Calculated properties

## In2AlSb3 (space group No. 119), cadmium atom occupying an aluminum lattice site, 1 of 5 replaced
AM05 results
theoretical energy gap between occupied and unoccupied states: 0.000 eV

## Fe3Co2Ni(100) surface (space group No. 65), 3.9 Å slab
PBE results
surface energy per unit area: 2.13 J m⁻²

## In2CS(11-20) surface (space group No. 160), 5.7 Å slab
PBE results
theoretical lowest direct band-gap energy E_dir: 0.473 eV

## InGaO3(0001) surface (space group No. 148), 18.8 Å slab
PW91 results
CBM depth below vacuum: 4.54 eV

## SrGaAl2Si (space group No. 164), gold atom occupying a gallium lattice site, 1 of 8 replaced
r2SCAN results
substitutional energy: -0.66 eV

## BaCaGa4P4(11-20) surface (space group No. 164), 7.9 Å slab
r2SCAN results
remark: doubtful: it includes the strain energy of another functional's geometry
surface energy per unit area: 0.79 J m⁻²

## EuCd2As2(0001) surface (space group No. 164), 14.2 Å slab
PBEsol results
magnetic moment: 1.40 μB per atom

## W3S3TeSe2 (space group No. 8), two-dimensional (2D) nanosheet, 1L
rev-vdW-DF2 results
remark: doubtful
CBM depth below vacuum: 4.49 eV

## TaS2 (space group R-3m)
rSCAN results
theoretical energy band gap: 0.00 eV

## WSTe (space group Cm), sheet, 2 layers
PBE+D3(BJ) results
remark: doubtful
VBM depth below vacuum: 4.27 eV

## RuNiSi4 (space group P4/mmm), (101) surface, 9.6 Å film
PET-OMat-S (machine-learned potential) results
surface energy per unit area: 1.14 J m⁻²

## SrZrAs2 (space group No. 166), neutral zirconium on the strontium site, simulation box of 28 atoms
PBEsol results
electronic DOS in a window of about ±0.4 eV centered on the Fermi energy: 0.255 states/eV per atom

## LiFeN (space group P63mc)
PBEsol results
a: 2.934 angstrom
lattice constant c: 8.417 angstrom
crystallographic density Dx: 4.064 g/cc
mean nearest-neighbour distance: 1.916 angstrom
separation of the closest pair of atoms: 1.759 angstrom

## Cd6ZnS7 (space group No. 146), neutral sulfur vacancy (site 1 of 3), 28-atom cell, chemical potentials of the pure elements
PBEsol results
defect formation enthalpy ΔHf: 2.55 eV

## KBiS2, slab model of the (11-20) surface, approximately 10 Å thick, with Na on the outermost K sites
LDA results
theoretical lowest direct band-gap energy E_dir: 1.035 eV

## GaAlO3 (space group No. 8)
PBE results
a: 12.19 angstrom
unit-cell edge length b: 3.011 angstrom
lattice constant c: 5.793 angstrom